HSE06 predicts that Cu4InGaAl2O8 (space group No. 10) (remark: doubtful: it includes the strain energy of another functional's geometry) has an enthalpy of mixing ΔH_mix from the Pnnm end members Cu2InAlO4 and Cu2GaAlO4 of 17.90 meV per atom.